Relaxed structures from a DFT study of these cases:
- a Ga dangling bond (backed by three N) with added NH2 near the interface of HfO2 on GaN(0001)
- a Ga dangling bond (backed by three N) near the interface of HfO2 on GaN(0001)

They can include metastable forms and reference structures, such as a clean host or a free molecule. Learned potentials proposed many of the starting structures, and made any amorphous part.

A periodic cell (Ga75H5Hf36N76O73, charge +1, net moment 1 μB), relaxed in HSE06:
265
Lattice="11.4785 0 0 -0.4415 11.47 0 0.3635 -0.1144 23.3649" pbc="T T T"
N 6.724 0.426 0.085
N 8.953 2.605 0.081
N 5.781 3.386 0.079
N 2.57 3.983 0.114
N 10.979 4.724 0.148
N 4.891 6.393 0.126
N 10.255 7.875 0.097
N 0.999 10.256 0.116
N 0.578 1.596 0.183
N 1.838 7.028 0.157
N 7.004 8.64 0.21
N 4.168 9.349 0.22
N 8.012 5.641 0.272
N 9.335 10.93 0.332
N 3.671 0.984 0.367
Ga 4.375 4.575 0.725
Ga 0.557 8.433 0.709
Ga 8.824 9.081 0.728
Ga 8.489 0.849 0.789
Ga 10.736 2.913 0.82
Ga 7.551 3.792 0.781
Ga 1.261 5.262 0.808
Ga 9.838 6.111 0.826
Ga 5.846 10.083 0.849
Ga 2.801 10.601 0.77
Ga 5.396 1.633 0.871
Ga 2.251 2.205 0.902
Ga 6.637 6.864 0.948
Ga 3.557 7.612 0.905
Ga -0.332 11.393 0.987
N 4.448 4.577 2.722
N 0.518 8.395 2.711
N 8.887 9.137 2.728
N 8.473 0.765 2.755
N 5.385 1.544 2.803
N 2.274 2.26 2.835
N 10.682 3.004 2.789
N 7.58 3.816 2.754
N 1.361 5.318 2.767
N 9.783 6.103 2.781
N 3.583 7.623 2.827
N 5.831 9.978 2.801
N 2.736 10.67 2.761
N 6.67 6.858 2.851
N -0.369 11.418 2.884
Ga 6.717 0.277 3.427
Ga 3.616 0.982 3.406
Ga 8.906 2.538 3.409
Ga 5.802 3.338 3.394
Ga 2.702 4.061 3.404
Ga 11.088 4.801 3.41
Ga 8.024 5.589 3.425
Ga 4.893 6.335 3.429
Ga 1.801 7.105 3.398
Ga 10.229 7.896 3.381
Ga 7.136 8.667 3.411
Ga 4.062 9.421 3.405
Ga 0.987 10.143 3.422
Ga 9.315 10.915 3.41
Ga 0.509 1.75 3.462
N 6.708 0.241 5.372
N 3.61 0.991 5.359
N 0.504 1.761 5.405
N 8.905 2.528 5.376
N 5.812 3.311 5.352
N 2.713 4.064 5.365
N 11.098 4.814 5.375
N 8.017 5.591 5.379
N 4.917 6.352 5.377
N 1.821 7.109 5.363
N 10.222 7.885 5.357
N 7.137 8.648 5.372
N 4.053 9.405 5.364
N 0.961 10.161 5.378
N 9.331 10.927 5.369
Ga 8.468 0.74 6.009
Ga 5.379 1.514 5.968
Ga 2.283 2.268 5.978
Ga 10.665 3.04 6.03
Ga 7.58 3.805 5.995
Ga 4.481 4.571 5.989
Ga 1.382 5.33 6.003
Ga 9.785 6.1 5.998
Ga 6.685 6.867 6.001
Ga 3.589 7.628 5.994
Ga 0.506 8.382 6.002
Ga 8.897 9.15 6.014
Ga 5.813 9.923 5.994
Ga 2.73 10.677 5.992
Ga 11.101 11.436 5.99
N 5.391 1.495 7.912
N 2.285 2.267 7.926
N 4.494 4.568 7.936
N 5.806 9.913 7.949
N 2.725 10.677 7.943
N 11.542 -0.019 7.951
N 8.471 0.724 7.97
N 10.674 3.043 8.01
N 7.591 3.799 7.953
N 1.385 5.33 7.976
N 9.781 6.093 7.965
N 6.682 6.867 7.97
N 3.588 7.624 7.961
N 0.505 8.383 7.962
N 8.897 9.154 7.986
Ga 3.625 1.001 8.532
Ga 5.813 3.273 8.534
Ga 2.733 4.045 8.539
Ga 6.694 0.216 8.582
Ga 0.54 1.75 8.587
Ga 8.894 2.504 8.582
Ga 11.1 4.841 8.63
Ga 8.011 5.593 8.582
Ga 4.909 6.35 8.589
Ga 1.829 7.117 8.594
Ga 10.221 7.87 8.592
Ga 7.117 8.655 8.607
Ga 4.048 9.408 8.588
Ga 0.951 10.182 8.552
Ga 9.359 10.936 8.616
N 6.702 0.198 10.533
N 3.647 1.008 10.459
N 5.822 3.255 10.465
N 2.764 4.032 10.479
N 7.993 5.589 10.544
N 4.036 9.414 10.549
N 0.944 10.195 10.492
N 0.567 1.76 10.566
N 8.893 2.474 10.561
N 4.883 6.351 10.562
N 1.806 7.112 10.583
N 10.223 7.865 10.553
N 7.109 8.67 10.582
N 9.38 10.93 10.615
N 11.104 4.853 10.652
Ga 2.372 2.265 11.122
Ga 10.675 3.021 11.067
Ga 7.554 3.783 11.057
Ga 4.524 4.522 11.115
Ga 1.471 5.275 11.124
Ga 6.663 6.879 11.147
Ga 0.494 8.446 11.106
Ga 8.895 9.131 11.124
Ga 2.714 10.72 11.077
Ga 11.599 -0.021 11.248
Ga 8.434 0.669 11.179
Ga 5.396 1.492 11.16
Ga 3.57 7.653 11.184
Ga 9.719 6.126 11.283
Ga 5.763 9.947 11.274
O 10.591 2.777 12.915
O 7.537 3.708 12.932
O 4.788 4.219 12.945
O 2.049 5.266 12.937
O 2.5 11.027 12.861
O 5.364 1.275 12.963
O 2.498 2.386 13.021
O 6.425 6.91 12.995
O 0.593 8.619 12.993
O 0.316 0.058 13.121
O 8.31 0.582 13.111
O 9.309 6.405 13.069
O 3.378 7.874 13.069
N 8.959 8.937 13.071
O 5.665 9.914 13.135
H 8.144 8.687 13.642
H 9.792 9.105 13.629
Hf 8.816 2.459 13.902
Hf 1.527 7.038 13.887
Hf 0.685 1.918 13.982
Hf 6.4 5.096 14.091
Hf 3.91 0.84 14.163
Hf 5.116 8.045 14.185
Hf 3.316 4.328 14.328
Hf 1.25 10.198 14.341
O 4.689 6.048 14.601
O 11.44 5.976 14.688
Hf 6.865 11.116 14.682
O 9.032 4.084 15.048
Hf 9.441 6.169 15.041
O 6.853 8.986 14.966
O 1.856 0.784 15.143
O 1.472 3.406 15.186
O 3.097 10.466 15.163
O 10.46 1.817 15.351
O 2.414 5.903 15.412
O 7.742 1.703 15.509
O 3.95 2.535 15.457
O 1.475 8.284 15.462
O 5.549 0.418 15.559
O 7.444 6.266 15.553
O 6.013 4.088 15.776
O 11.305 10.127 15.77
O 8.554 10.728 15.855
O 4.298 8.392 16.102
O 9.68 7.93 16.215
Hf 0.703 4.94 16.333
Hf 10.748 0.175 16.673
Hf 6.003 2.235 16.717
Hf 7.841 8.868 16.687
Hf 9.384 3.128 16.907
O 9.993 5.264 16.875
Hf 4.187 10.402 16.864
Hf 2.988 7.124 16.99
Hf 2.525 2.222 17.066
O 6.241 10.193 17.102
Hf 0.015 8.577 17.186
O 4.659 5.862 17.305
O 2.437 4.35 17.358
Hf 6.679 5.46 17.419
O 0.756 6.6 17.479
O 0.856 1.187 17.556
O 7.547 3.458 17.57
O 11.391 3.573 17.586
O 3.551 0.522 17.722
O 6.902 7.506 17.889
O 2.064 8.904 17.854
O 9.808 1.426 18.024
O 4.427 2.832 18.109
O 10.629 10.194 18.177
O 6.117 0.918 18.349
O 8.189 9.58 18.671
Hf 3.831 4.746 18.806
O 8.414 5.822 18.825
O 4.435 9.828 18.838
Hf 10.376 5.639 18.875
O 3.075 6.725 19.053
O 10.514 7.659 19.102
Hf 11.531 2.258 19.197
O 5.87 4.85 19.245
Hf 6.377 10.576 19.166
O 2.121 2.737 19.321
Hf 4.336 1.151 19.634
O 10.079 3.726 19.628
Hf 7.869 7.594 19.734
Hf 2.863 8.908 19.716
Hf 9.654 10.477 19.946
O 11.414 0.556 20.304
O 8.365 0.162 20.429
O 6.428 8.924 20.448
O 2.358 10.695 20.373
O 5.724 0.06 20.736
O 5.558 2.501 20.698
O 1.378 5.12 20.779
O 1.372 7.89 20.864
O 3.914 4.701 20.956
O 9.051 8.723 20.966
O 10.074 5.903 21.06
O 4.007 7.912 21.126
Hf 6.158 4.403 21.161
O 6.877 6.462 21.189
O 11.159 9.865 21.248
O 2.958 1.482 21.319
O 11.668 2.848 21.284
O 7.938 3.411 21.272
Hf 10.857 7.831 21.297
Hf 2.134 3.343 21.447
Hf 7.107 1.339 21.5
Hf 2.651 6.437 21.464
Hf 1.454 -0.067 21.616
Hf 9.998 3.925 21.673
Hf 5.771 8.033 22.087
H 8.271 5.764 22.648
H 3.981 0.974 22.716
H 9.804 10.816 22.689

A periodic cell (Ga75H5Hf36N76O73), relaxed in HSE06:
265
Lattice="11.4785 0 0 -0.4415 11.47 0 0.3635 -0.1144 23.3649" pbc="T T T"
N 6.719 0.428 0.092
N 8.949 2.605 0.091
N 5.775 3.387 0.081
N 2.565 3.98 0.122
N 4.882 6.395 0.139
N 1.832 7.027 0.144
N 10.248 7.875 0.108
N 0.993 10.258 0.119
N 0.571 1.597 0.198
N 10.974 4.723 0.156
N 6.994 8.641 0.216
N 4.159 9.35 0.225
N 8.003 5.644 0.283
N 9.328 10.931 0.334
N 3.665 0.986 0.369
Ga 4.367 4.577 0.722
Ga 0.553 8.433 0.702
Ga 8.815 9.081 0.723
Ga 8.484 0.85 0.792
Ga 10.732 2.916 0.827
Ga 7.547 3.795 0.78
Ga 1.257 5.267 0.8
Ga 9.831 6.11 0.826
Ga 5.836 10.084 0.846
Ga 2.793 10.605 0.767
Ga 5.389 1.635 0.869
Ga 2.245 2.207 0.905
Ga 3.54 7.613 0.9
Ga 6.629 6.866 0.952
Ga -0.337 11.392 0.989
N 4.44 4.586 2.722
N 0.51 8.403 2.709
N 8.879 9.146 2.727
N 8.466 0.774 2.757
N 5.377 1.554 2.803
N 2.266 2.27 2.838
N 10.675 3.015 2.795
N 7.572 3.827 2.755
N 1.353 5.329 2.765
N 9.775 6.112 2.782
N 3.571 7.632 2.825
N 5.822 9.987 2.8
N 2.726 10.679 2.761
N 6.661 6.867 2.855
N -0.377 11.426 2.886
Ga 6.708 0.286 3.424
Ga 3.608 0.991 3.404
Ga 8.899 2.549 3.407
Ga 5.793 3.349 3.391
Ga 2.692 4.073 3.402
Ga 11.081 4.815 3.412
Ga 8.018 5.6 3.427
Ga 4.883 6.346 3.427
Ga 1.79 7.116 3.4
Ga 10.221 7.906 3.379
Ga 7.128 8.678 3.409
Ga 4.053 9.43 3.401
Ga 0.979 10.15 3.422
Ga 9.307 10.923 3.409
Ga 0.501 1.759 3.461
N 5.802 3.329 5.347
N 6.699 0.257 5.368
N 3.6 1.006 5.356
N 0.495 1.779 5.4
N 8.897 2.548 5.372
N 2.702 4.083 5.362
N 11.086 4.837 5.377
N 8.011 5.612 5.379
N 4.906 6.37 5.374
N 1.807 7.128 5.365
N 10.212 7.903 5.354
N 7.129 8.664 5.368
N 4.043 9.42 5.359
N 0.951 10.174 5.377
N 9.322 10.943 5.366
Ga 11.535 -0.016 5.987
Ga 8.46 0.759 6.002
Ga 5.369 1.532 5.962
Ga 2.274 2.287 5.973
Ga 10.658 3.061 6.026
Ga 7.571 3.826 5.989
Ga 4.472 4.589 5.986
Ga 1.371 5.349 6.005
Ga 9.776 6.125 6.011
Ga 6.674 6.885 6.001
Ga 3.576 7.644 5.992
Ga 0.489 8.398 6.013
Ga 8.889 9.167 6.015
Ga 5.804 9.937 5.989
Ga 2.719 10.691 5.987
N 11.538 0.007 7.94
N 5.38 1.52 7.902
N 2.276 2.292 7.916
N 7.581 3.83 7.941
N 4.485 4.592 7.93
N 5.795 9.93 7.939
N 2.712 10.697 7.934
N 8.463 0.755 7.955
N 10.67 3.074 7.999
N 1.373 5.354 7.974
N 9.77 6.132 7.98
N 6.669 6.89 7.964
N 3.571 7.644 7.956
N 0.478 8.405 7.974
N 8.886 9.181 7.978
Ga 3.612 1.022 8.521
Ga 5.807 3.3 8.526
Ga 2.723 4.07 8.535
Ga 6.686 0.237 8.56
Ga 0.531 1.776 8.581
Ga 8.889 2.54 8.566
Ga 11.086 4.873 8.637
Ga 7.998 5.62 8.59
Ga 4.898 6.375 8.589
Ga 1.811 7.142 8.6
Ga 10.191 7.911 8.645
Ga 7.115 8.676 8.61
Ga 4.034 9.428 8.579
Ga 0.939 10.204 8.555
Ga 9.352 10.962 8.609
N 3.634 1.032 10.442
N 6.697 0.217 10.502
N 8.893 2.533 10.53
N 5.82 3.283 10.453
N 2.757 4.063 10.469
N 7.975 5.619 10.545
N 4.016 9.433 10.536
N 0.936 10.219 10.49
N 0.566 1.792 10.553
N 4.868 6.377 10.557
N 1.783 7.142 10.581
N 10.169 7.936 10.619
N 7.101 8.687 10.567
N 9.377 10.989 10.575
N 11.089 4.894 10.652
Ga 8.435 0.732 11.119
Ga 5.39 1.513 11.123
Ga 2.369 2.295 11.118
Ga 10.676 3.057 11.066
Ga 7.549 3.814 11.066
Ga 4.518 4.547 11.11
Ga 1.458 5.302 11.121
Ga 0.467 8.478 11.129
Ga 2.704 10.746 11.076
Ga 11.589 0.009 11.23
Ga 6.65 6.908 11.155
Ga 3.549 7.674 11.184
Ga 8.841 9.236 11.249
Ga 5.757 9.951 11.219
Ga 9.691 6.168 11.313
O 5.37 1.278 12.91
O 10.631 2.787 12.906
O 7.549 3.725 12.941
O 4.785 4.227 12.933
O 2.04 5.275 12.93
O 2.529 11.034 12.862
O 8.293 0.721 13.019
O 2.5 2.428 13.004
O 6.39 6.896 12.997
O 0.624 8.633 13.004
O 0.335 0.047 13.106
O 9.274 6.381 13.089
O 3.36 7.863 13.068
O 5.668 9.857 13.084
N 8.626 9.55 13.15
H 8.509 8.618 13.533
H 9.521 9.882 13.504
Hf 8.859 2.492 13.918
Hf 1.509 7.032 13.903
Hf 0.711 1.891 13.974
Hf 6.404 5.088 14.094
Hf 4.002 0.8 14.175
Hf 5.072 7.994 14.212
Hf 3.3 4.305 14.307
Hf 1.291 10.193 14.351
Hf 7.041 10.85 14.364
O 4.677 6.023 14.62
O 11.437 5.976 14.695
O 9.142 4.117 15.031
Hf 9.436 6.187 15.036
O 1.94 0.776 15.12
O 6.73 8.91 15.057
O 3.176 10.422 15.139
O 1.49 3.38 15.192
O 10.516 1.762 15.314
O 3.996 2.503 15.43
O 2.401 5.884 15.415
O 5.709 0.359 15.497
O 1.472 8.28 15.479
O 7.901 1.86 15.621
O 7.439 6.231 15.561
O 6.036 4.058 15.772
O -0.136 10.156 15.781
O 8.533 10.684 15.843
O 9.678 7.939 16.231
O 4.262 8.356 16.158
Hf 0.68 4.913 16.327
Hf 10.716 0.163 16.669
Hf 6.075 2.185 16.679
Hf 7.824 8.861 16.715
Hf 4.279 10.397 16.843
Hf 9.325 3.109 16.895
O 9.96 5.276 16.902
Hf 2.546 2.187 17.014
Hf 2.959 7.085 17.022
Hf 0.002 8.574 17.178
O 6.256 10.107 17.233
O 2.423 4.321 17.35
O 4.64 5.823 17.316
Hf 6.667 5.438 17.43
O 0.864 1.178 17.531
O 0.727 6.568 17.49
O 7.53 3.47 17.631
O 11.361 3.552 17.565
O 3.578 0.497 17.667
O 6.919 7.464 17.912
O 2.011 8.846 17.899
O 9.809 1.417 18.026
O 4.434 2.798 18.094
O 10.622 10.182 18.178
O 6.124 0.892 18.342
O 8.207 9.544 18.71
Hf 3.819 4.686 18.802
Hf 10.37 5.622 18.869
O 8.404 5.783 18.875
O 4.396 9.879 18.863
O 3.064 6.683 19.089
O 10.463 7.644 19.129
Hf 11.543 2.251 19.173
Hf 6.384 10.546 19.217
O 2.132 2.738 19.326
O 5.85 4.841 19.259
Hf 4.353 1.124 19.596
O 10.102 3.718 19.641
Hf 7.896 7.566 19.747
Hf 2.847 8.918 19.72
Hf 9.658 10.459 19.955
O 11.415 0.548 20.287
O 8.371 0.152 20.447
O 2.324 10.697 20.364
O 6.422 8.889 20.452
O 5.563 2.488 20.686
O 5.726 0.057 20.757
O 1.347 5.104 20.791
O 1.355 7.885 20.861
O 3.897 4.677 20.96
O 9.042 8.72 21.009
O 10.062 5.893 21.091
O 3.995 7.918 21.135
Hf 6.16 4.39 21.154
O 6.872 6.444 21.21
O 2.961 1.468 21.322
O 11.677 2.82 21.291
O 7.943 3.402 21.278
Hf 10.845 7.819 21.305
O 11.155 9.861 21.261
Hf 2.139 3.327 21.441
Hf 2.638 6.423 21.426
Hf 7.108 1.337 21.504
Hf 1.439 -0.056 21.611
Hf 10.011 3.915 21.672
Hf 5.76 8.012 22.089
H 3.97 0.978 22.717
H 8.266 5.758 22.657
H 9.798 10.815 22.691

A periodic cell (Ga75H5Hf36N76O73, charge +2), relaxed in HSE06:
265
Lattice="11.4785 0 0 -0.4415 11.47 0 0.3635 -0.1144 23.3649" pbc="T T T"
N 6.72 0.433 0.086
N 8.952 2.61 0.083
N 5.776 3.392 0.079
N 2.568 3.989 0.119
N 4.885 6.401 0.134
N 10.253 7.88 0.096
N 0.997 10.26 0.116
N 0.578 1.603 0.183
N 10.978 4.726 0.153
N 1.834 7.031 0.174
N 7.005 8.647 0.211
N 4.164 9.353 0.223
N 8.011 5.644 0.272
N 9.332 10.936 0.335
N 3.669 0.989 0.369
Ga 4.373 4.581 0.733
Ga 0.551 8.44 0.715
Ga 8.825 9.086 0.732
Ga 8.486 0.852 0.791
Ga 10.736 2.915 0.829
Ga 7.547 3.797 0.784
Ga 1.257 5.263 0.82
Ga 9.837 6.116 0.827
Ga 2.797 10.608 0.774
Ga 5.392 1.638 0.876
Ga 2.249 2.208 0.907
Ga 3.552 7.616 0.919
Ga 5.845 10.092 0.853
Ga 6.638 6.869 0.95
Ga -0.334 11.401 0.987
N 4.448 4.58 2.727
N 0.517 8.4 2.716
N 8.886 9.142 2.732
N 8.472 0.769 2.757
N 5.385 1.549 2.807
N 2.273 2.264 2.84
N 10.68 3.006 2.796
N 7.579 3.82 2.756
N 1.361 5.32 2.775
N 9.782 6.106 2.783
N 3.583 7.628 2.836
N 5.83 9.983 2.803
N 2.735 10.675 2.763
N 6.67 6.862 2.853
N -0.37 11.424 2.884
Ga 6.717 0.282 3.43
Ga 3.616 0.986 3.409
Ga 8.905 2.54 3.412
Ga 5.802 3.341 3.398
Ga 2.703 4.063 3.408
Ga 11.087 4.803 3.412
Ga 8.024 5.592 3.425
Ga 4.894 6.338 3.432
Ga 1.8 7.109 3.398
Ga 10.228 7.9 3.381
Ga 7.134 8.671 3.41
Ga 4.062 9.428 3.408
Ga 0.987 10.151 3.421
Ga 9.314 10.921 3.409
Ga 0.509 1.753 3.466
N 6.711 0.244 5.377
N 3.614 0.995 5.362
N 0.504 1.762 5.409
N 8.905 2.529 5.382
N 5.815 3.313 5.357
N 2.716 4.065 5.37
N 11.099 4.815 5.379
N 8.018 5.593 5.381
N 4.919 6.354 5.381
N 1.825 7.111 5.362
N 10.223 7.889 5.361
N 7.135 8.65 5.373
N 4.054 9.41 5.367
N 0.963 10.17 5.378
N 9.331 10.932 5.37
Ga 8.469 0.741 6.013
Ga 5.381 1.517 5.971
Ga 2.284 2.269 5.978
Ga 10.665 3.039 6.028
Ga 7.582 3.806 5.995
Ga 4.484 4.572 5.99
Ga 1.386 5.332 5.996
Ga 9.786 6.101 5.988
Ga 6.685 6.87 5.997
Ga 3.593 7.631 5.989
Ga 0.514 8.389 5.986
Ga 8.894 9.158 6.004
Ga 5.813 9.928 5.993
Ga 2.733 10.682 5.99
Ga 11.1 11.439 5.991
N 5.397 1.499 7.918
N 2.285 2.265 7.928
N 4.499 4.568 7.94
N 0.52 8.392 7.945
N 2.73 10.683 7.942
N 11.537 -0.019 7.959
N 8.475 0.723 7.981
N 10.675 3.04 8.014
N 7.596 3.802 7.961
N 1.39 5.331 7.973
N 9.785 6.094 7.964
N 6.684 6.867 7.974
N 3.595 7.627 7.959
N 8.893 9.16 7.981
N 5.808 9.917 7.951
Ga 3.63 1.005 8.532
Ga 5.818 3.276 8.538
Ga 2.737 4.042 8.531
Ga 10.236 7.885 8.534
Ga 0.958 10.19 8.544
Ga 6.696 0.219 8.587
Ga 0.542 1.748 8.588
Ga 8.896 2.503 8.587
Ga 11.108 4.836 8.602
Ga 8.011 5.594 8.569
Ga 4.909 6.35 8.584
Ga 1.836 7.121 8.579
Ga 7.114 8.657 8.599
Ga 4.05 9.412 8.584
Ga 9.358 10.933 8.626
N 6.705 0.2 10.541
N 3.653 1.017 10.461
N 5.837 3.263 10.474
N 2.765 4.029 10.472
N 10.255 7.888 10.489
N 4.039 9.417 10.547
N 0.953 10.206 10.485
N 0.564 1.757 10.572
N 8.895 2.469 10.57
N 8.01 5.601 10.561
N 4.881 6.347 10.563
N 1.812 7.115 10.57
N 7.105 8.665 10.584
N 11.106 4.855 10.653
N 9.373 10.901 10.659
Ga 2.371 2.265 11.122
Ga 10.674 3.016 11.071
Ga 7.567 3.783 11.07
Ga 4.522 4.518 11.108
Ga 1.48 5.28 11.105
Ga 9.755 6.165 11.123
Ga 6.647 6.877 11.144
Ga 0.519 8.459 11.085
Ga 8.897 9.089 11.093
Ga 2.722 10.727 11.075
Ga 8.432 0.664 11.199
Ga 5.4 1.497 11.163
Ga 3.571 7.658 11.177
Ga 11.603 -0.028 11.254
Ga 5.76 9.953 11.275
O 10.588 2.787 12.918
O 4.774 4.205 12.941
O 2.03 5.262 12.916
O 2.493 11.034 12.858
O 5.368 1.288 12.967
O 2.492 2.398 13.025
O 7.59 3.778 12.951
O 6.463 6.902 13.001
O 9.362 6.901 13.025
N 9.042 8.288 13.027
O 0.566 8.615 12.976
O 0.308 0.047 13.125
O 8.31 0.591 13.133
O 3.371 7.876 13.06
O 5.653 9.916 13.137
H 9.795 8.758 13.533
H 8.16 8.392 13.551
Hf 8.828 2.466 13.926
Hf 1.518 7.038 13.865
Hf 0.673 1.904 13.983
Hf 6.341 5.086 14.095
Hf 3.91 0.843 14.16
Hf 5.117 8.059 14.179
Hf 3.269 4.304 14.301
Hf 1.247 10.195 14.339
O 11.383 5.966 14.633
O 4.664 6.064 14.584
Hf 6.866 11.116 14.703
O 6.9 8.986 14.932
O 1.851 0.78 15.144
O 9.103 4.092 15.071
O 1.45 3.4 15.179
Hf 9.442 6.176 15.191
O 3.096 10.47 15.157
O 10.46 1.797 15.346
O 2.386 5.882 15.381
O 1.491 8.28 15.432
O 7.757 1.727 15.542
O 3.937 2.541 15.451
O 7.445 6.251 15.523
O 5.546 0.433 15.558
O 6.012 4.09 15.788
O 11.322 10.115 15.791
O 8.563 10.736 15.862
O 4.314 8.397 16.081
O 9.676 7.931 16.249
Hf 0.69 4.934 16.322
Hf 10.762 0.166 16.677
Hf 5.989 2.237 16.729
Hf 7.833 8.895 16.695
Hf 9.363 3.099 16.936
O 9.981 5.315 16.919
Hf 4.175 10.405 16.861
Hf 2.989 7.114 16.957
Hf 2.526 2.223 17.064
O 6.236 10.209 17.075
Hf 0.052 8.582 17.222
O 4.639 5.842 17.285
O 2.41 4.348 17.352
Hf 6.648 5.456 17.434
O 0.801 6.614 17.413
O 0.853 1.2 17.559
O 7.537 3.474 17.591
O 11.354 3.587 17.587
O 3.553 0.529 17.723
O 2.084 8.92 17.832
O 6.889 7.504 17.866
O 9.803 1.413 18.028
O 4.421 2.845 18.104
O 10.621 10.193 18.191
O 6.117 0.929 18.351
O 8.167 9.59 18.673
Hf 3.798 4.752 18.814
O 4.442 9.822 18.828
Hf 10.363 5.633 18.934
O 8.412 5.848 18.859
O 3.07 6.737 19.021
O 10.634 7.644 19.1
Hf 11.535 2.264 19.206
O 5.847 4.874 19.248
Hf 6.365 10.596 19.169
O 2.126 2.748 19.321
Hf 4.323 1.167 19.643
O 10.06 3.707 19.643
Hf 7.804 7.607 19.744
Hf 2.874 8.894 19.709
Hf 9.643 10.487 19.951
O 11.415 0.56 20.303
O 8.354 0.168 20.435
O 2.355 10.681 20.37
O 6.404 8.949 20.467
O 5.712 0.073 20.734
O 5.548 2.513 20.695
O 1.393 5.125 20.767
O 1.391 7.901 20.886
O 9.056 8.695 20.919
O 3.912 4.705 20.964
O 10.09 5.895 21.073
O 4.011 7.892 21.115
Hf 6.144 4.412 21.171
O 6.853 6.471 21.198
O 2.95 1.482 21.314
O 11.669 2.857 21.286
O 7.924 3.416 21.279
Hf 10.87 7.836 21.293
O 11.138 9.871 21.26
Hf 7.097 1.35 21.506
Hf 2.133 3.348 21.462
Hf 2.65 6.44 21.496
Hf 1.457 -0.077 21.616
Hf 9.99 3.911 21.695
Hf 5.755 8.046 22.112
H 8.27 5.768 22.649
H 3.981 0.977 22.718
H 9.805 10.822 22.692
